First-principles data

Task: estimate the PW91 result for Mn6FeNi7 [P4/mmm] (-4.5% biaxial strain in the (001) plane).
Answer: average DOS within approximately ±0.4 eV of the Fermi level 0.693 states/eV per atom, spin polarization around the Fermi energy -46.57 % and maximum local spin moment 3.648 μ_B

Task: estimate the r2SCAN result for orthorhombic MoSe9W2 [Cmmm].
Answer: average DOS within approximately ±0.4 eV of the Fermi level 0.708 states/eV per atom